formula & symmetry & case & theory & remark & result \\
\hline
Hf2Ag & I4/mmm & (001) surface, 5.9 Å film & DFT (PBEsol) & - & near-Fermi-level density of states (DOS, window half-width ≈ 0.2 eV) 2.096 states/eV per atom \\
Ga2AsBi & R3m & - & vdW-DF-cx & - & near-Fermi-level density of states (DOS, window half-width ≈ 0.2 eV) 0.095 states/eV per atom \\
hexagonal close-packed titanium & - & (0001) slab, film thickness 11.5 Å & DFT (PBEsol) & - & near-Fermi-level density of states (DOS, window half-width ≈ 0.2 eV) 1.421 states/eV per atom \\
hexagonal close-packed aluminium & - & (0001) slab, film thickness 4.7 Å & DFT (PBE) & doubtful & near-Fermi-level density of states (DOS, window half-width ≈ 0.2 eV) 0.606 states/eV per atom \\
YHg & Pm-3m, No. 221 & (110) slab, film thickness 7.8 Å & optB88-vdW & doubtful & near-Fermi-level density of states (DOS, window half-width ≈ 0.2 eV) 1.109 states/eV per atom \\
Ca2Y2CAs2 & P-6m2, No. 187 & - & DFT (PBEsol) & doubtful & near-Fermi-level density of states (DOS, window half-width ≈ 0.2 eV) 0.109 states/eV per atom \\
TaMoN2 & P-3m1, No. 164 & (10-10) slab, film thickness 9.9 Å & DFT (PBE) & - & near-Fermi-level density of states (DOS, window half-width ≈ 0.2 eV) 0.404 states/eV per atom \\
BaZrTe6 & Amm2, No. 38 & 2D slab, layer count 1 & DFT-LDA & - & near-Fermi-level density of states (DOS, window half-width ≈ 0.2 eV) 0.402 states/eV per atom \\
orthorhombic MnCoSi & Pnma & (100) surface, 5.7 Å film & DFT (PBE) & - & near-Fermi-level density of states (DOS, window half-width ≈ 0.2 eV) 0.567 states/eV per atom; spin polarisation near the Fermi level -11.94 %; largest local magnetic moment (spin contribution) 3.294 μ_B \\
WMoSi4 & C2/m, No. 12 & (100) slab, film thickness 15.6 Å & DFT (PBE) & - & near-Fermi-level density of states (DOS, window half-width ≈ 0.2 eV) 0.277 states/eV per atom \\
B2 TiFe & - & (110) slab, film thickness 16.5 Å & r²SCAN+rVV10 & - & near-Fermi-level density of states (DOS, window half-width ≈ 0.2 eV) 0.479 states/eV per atom \\
rock-salt LaSb & Fm-3m & (001) surface, 13.1 Å film & DFT (PBE) & doubtful & near-Fermi-level density of states (DOS, window half-width ≈ 0.2 eV) 0.102 states/eV per atom \\
AuSn4 & - & (001)-oriented slab, thickness ≈ 10 Å & r2SCAN meta-GGA & - & near-Fermi-level density of states (DOS, window half-width ≈ 0.2 eV) 0.434 states/eV per atom \\
TiMoN2 & P-3m1, No. 164 & (10-10) slab, film thickness 4.9 Å & DFT-LDA & - & near-Fermi-level density of states (DOS, window half-width ≈ 0.2 eV) 0.515 states/eV per atom \\
TiVMnFe & P4mm, No. 99 & (110) slab, film thickness 4.1 Å & AM05 & doubtful & near-Fermi-level density of states (DOS, window half-width ≈ 0.2 eV) 1.313 states/eV per atom \\
VO2 (vanadium(IV) oxide) & - & (100)-oriented slab, thickness of about 9 Å, with substitution of the outermost O by S & DFT (PBE) & - & near-Fermi-level density of states (DOS, window half-width ≈ 0.2 eV) 0.381 states/eV per atom; spin polarisation near the Fermi level 86.16 %; largest local magnetic moment (spin contribution) 1.385 μ_B \\